First-principles data

[r2SCAN with semicore states] InGaZnO4 in a low-density amorphous state at 5.24 g/cm³, Ga atom (bonded to 4 O at 1.86 to 1.93 Å), defect-free, melt-quenched sample 5 (remark: such values missed their lab check; a learned potential made the glass): ⁷¹Ga NMR quadrupolar coupling parameter C_Q = 24.4 MHz